{"formula": "4H-SiC", "case": "molybdenum on the silicon site, 4H polytype, charge +1, spin 1/2, on the quasi-cubic site of Si, about Cs symmetry, nucleus: C with 3 Si at 1.89 to 1.91 Å and 1 Mo at 2.01 Å, 2.01 Å from the atom with the most spin", "xc": "PBEsol on HSE06 geometries", "remark": "a mean over unlike nuclei or directions", "carbon-13 contact hyperfine coupling [MHz]": -11.9, "dipolar part of the ¹³C hyperfine interaction, (A∥ − A_iso)/2 [MHz]": 1.89, "site spin magnetisation (Voronoi-cell integration) [electrons]": 0.027}
{"formula": "cubic C", "sg": "Fd-3m, No. 227", "case": "aluminum substitutional complexed with a boron substitutional, charge -1, spin 1/2, about C3v symmetry, nucleus: C with 3 C at 1.50 to 1.51 Å and 1 Al at 1.78 Å, 2.98 Å from the atom with the most spin, mean of 3 alike", "xc": "DD-PBE0 on HSE06 geometries", "carbon-13 contact hyperfine coupling [MHz]": 9.27, "dipolar part of the ¹³C hyperfine interaction, (A∥ − A_iso)/2 [MHz]": 3.14, "site spin magnetisation (Voronoi-cell integration) [electrons]": 0.022}